First-principles data

| Crystal | Case | Theory | Remark | Result |
|---|---|---|---|---|
| the reaction AlF2* → AlF* + F* on Al/Co-terminated CoAl(110) | - | optB88-vdW//rev-vdW-DF2 | the same calculation in rev-vdW-DF2 missed its lab check | activation barrier from the adsorbed reactant 0.67 eV |
| bare (110) face of NiAl | bis(cyclopentadienyl)ruthenium adsorbed, supercell area 0.92 nm², p_gas = 10 Pa | transition-state theory on rev-vdW-DF2//r2SCAN+rVV10 | not checked against measurements | log10 of the equilibrium fractional coverage by the intact molecule, ignoring reactions (250 °C) -7.2 |
| Si(111), with one Cl on each top Si atom | C atom (in CH3; bonded to 3 H, and to Si of the surface) of reacted InMe3 (split into C2H6ClIn (with Cl from the slab, with no bond to the surface) and CH3 (on Si)), coverage 0.87 per nm² | HSE06 ΔSCF on r2SCAN+rVV10 geometries | not checked against measurements; other products may be lower | core-level C 1s binding-energy shift (relative to C bonded to 3 H and In in gaseous InMe3) -0.52 eV |
| third intermediate in the aqueous cleavage of the Si-N bond of Si(NH2)2F-NHSiH3 (a cluster model of silicon nitride) by H3PO4 | 1 further explicit water, etchant at 1 mol/L, associative path; at this point: adduct | ωB97M-V/SMD//B3LYP-D4 | - | Si-N Wiberg bond order (bond to the leaving group) 0.69; intrinsic atomic orbital charge on the central Si 1.81 e; intrinsic atomic orbital charge on the leaving N -1.20 e |
| 4H-carborundum | (B_{Si} + C_{i}) complex, 4H polytype, charge -1, Cs symmetry, atom: the defect's B, with 3 C as neighbours | r²SCAN | - | on-site force constant (stiffest axis, with all other atoms held) 41.5 eV/Å²; on-site force constant (middle axis, with all other atoms held) 28.0 eV/Å²; on-site force constant (softest axis, with all other atoms held) 13.4 eV/Å² |
| theta-aluminum(III) oxide | v_{Al} center, charge 0, spin 3/2, on the Al site with 4 O at a mean 1.77 Å, about C2 symmetry, nucleus: O with 3 Al at 1.80 to 1.93 Å, 3.06 Å from the atom with the most spin, mean of 2 alike | PBEsol on HSE06 geometries | the ground state is unsure | isotropic ¹⁷O hyperfine coupling a -9.54 MHz; axial ¹⁷O hyperfine coupling b (A∥ = a + 2b) -22.6 MHz; quadrupole coupling eQVzz/h of ¹⁷O -5.16 MHz; net spin on the atom (in its Voronoi cell) 0.427 electrons |
| α-cristobalite SiO2(101) with 4.9 Q3 silanols per nm² before adsorption, after taking up 4.9 HF per nm² | removal of one surface atom as SiF4(g), 1.63 nm² supercell | r2SCAN+rVV10 | not checked against measurements; an upper bound | removal energy (at the easiest site found, with any ligands taken from the surface) 5.04 eV |
| substitutional F on the O site in amorphous Ga-Zn-O (Ga:Zn = 1:5) | O site with original O–Zn bond lengths of 1.90, 1.95, 1.99 and 2.06 Å, E_F at the CBM, referenced to ½F2 and ½O2 | HSE06 | a learned potential made the glass; not checked against measurements; one site in one model; includes a lasting rearrangement of the glass | formation energy (charge -1) 0.37 eV |
| NbBr⁺ + O dissociation pathway of isolated NbOBr⁺ | - | ωB97M-V//ωB97X-D3(BJ) | not checked against measurements | dissociation energy at 0 K 6.70 eV |
| dissociative electron attachment to gas-phase Rh(C2H4)(CO) producing Rh(CO)⁻ and C2H4 | - | CCSD(T)//ωB97X-D3(BJ) | not checked against measurements | thermochemical threshold energy at 0 K -0.11 eV |
| AlN, layered hexagonal, buckling suppressed by constraint, cation-site dopants Ca (25%) and Si (25%) | fully relaxed Al24Ca12Si12N48 supercell, one special quasi-random structure | HSE06 on r2SCAN+rVV10 geometries | not checked against measurements | highest filled level relative to the wurtzite phase's (aligned at the anions) 0.19 eV; lowest empty level relative to the wurtzite phase's (aligned at the anions) -0.11 eV |
| one Re adatom on free-standing monolayer 1H-MoS2 with a 21.8° pentagon-heptagon tilt boundary containing S-S bonds | - | RPBE on r2SCAN+rVV10 geometries | the same calculation in r2SCAN+rVV10 missed its lab check | energy relative to an adatom on the pristine sheet (at its deepest site) -5.76 eV |
| bare Cu(110) following sulfur adsorption, 11.2 × 10¹⁴ cm⁻² S added | removal of one surface atom as Cu(g), 0.72 nm² supercell | rev-vdW-DF2//r2SCAN+rVV10 | not checked against measurements; a rebuilt layer, which a real surface needn't reach; an upper bound | removal energy (at the easiest site found, with any ligands taken from the surface) 3.83 eV |
| clean tungsten (110) surface | reaction Ru(PhEt)(Et-chd) → C16H21Ru* + H* (by C-H scission; Ru(PhEt)(Et-chd) = (1-ethyl-1,4-cyclohexadiene)(ethylbenzene)ruthenium), surface cell area 1.13 nm² | rev-vdW-DF2//r2SCAN+rVV10 | r2SCAN+rVV10 missed its lab check on barriers; crowded by its periodic images | transition-state energy (relative to the separated reactants) -4.51 eV |
| amorphous InGaZnO4 with an amorphous Al2O3 overlayer | In atom (bonded to 4 O at 2.06 to 2.12 Å; 2.5 Å from the defect's centre; 0.4 Å into the amorphous Al2O3 from the interface) at an O vacancy (charge +2; 2.0 Å into the amorphous Al2O3 from the interface) in a stack | PBEsol ΔSCF on HSE06 geometries | atoms' shifts narrowly missed their lab check; one small model of the interface; includes a wider rearrangement of the stack | final-state (screening) part of the In 3d shift (relative to the same atom without the defect) -0.03 eV |
| reaction (EtCp)* → cyclo[C(CHCH3)CHCHCHCH]* + H* on Al/Ir-terminated IrAl(110) | - | harmonic transition-state theory on rev-vdW-DF2 | this method missed its lab check on barriers | log10 of the forward rate constant in s⁻¹ (200 °C) 11.5; log10 of the forward rate constant in s⁻¹ (300 °C) 11.7; log10 of the forward rate constant in s⁻¹ (400 °C) 11.9; log10 of the backward rate constant in s⁻¹ (300 °C, per site at unit coverages) 7.0 |